Calculated properties

At the DFT-HSE06 level, an O vacancy with added N near the interface of amorphous Al2O3 on amorphous InGaZnO4 (2.0 Å into the amorphous Al2O3 from interface 1) (remark: one site in one model; shallow levels aren't counted; the defect moves or rebonds away from this site; includes a wider rearrangement of the stack; a more oxidized form may be more stable) shows a preferred charge state for a Fermi level at the valence band top of amorphous InGaZnO$_4$ of 5 e.

According to HISS, W on Ga's site with added H near the interface of amorphous SiO2 on amorphous InGaZnO4 (model 2) (1.8 Å into the amorphous InGaZnO4 from interface 1) (remark: one site in one model; shallow levels aren't counted; the passivant doesn't stay bonded at the defect; includes a wider rearrangement of the stack) has a preferred charge state for a Fermi level at the valence band top of amorphous InGaZnO$_4$ of 4 e and a stable charge state with the Fermi level at the conduction band minimum of a-InGaZnO$_4$ of 1 e.